Simulation summary

At the r2SCAN with HSE06 band edges level, P on Ce's site in ceria (CeO2) (space group Fm-3m) (in the growth that favours it most, with chemical potentials relative to the elements of -1.75 eV for P and -4.6 eV for Ce) (remark: not checked against measurements) shows a formation energy with Fermi level at valence band top (charge +1) of 0.40 eV and a formation energy with Fermi level in mid gap of 2.21 eV.
At the r2SCAN with HSE06 band edges level, substitutional zirconium on the silicon site in β-trisilicon tetranitride (growth conditions chosen to minimise the dopant's formation energy, chemical potentials of -2.88 eV (Zr) and -1.6 eV (Si) referenced to the elements) (remark: not checked against measurements) shows a formation energy with Fermi level at valence band top (charge 0) of 2.09 eV, a formation energy with Fermi level at valence band top (charge -1) of 6.64 eV, a formation energy with Fermi level at valence band top (charge -2) of 11.84 eV and a formation energy with Fermi level in mid gap of 2.09 eV.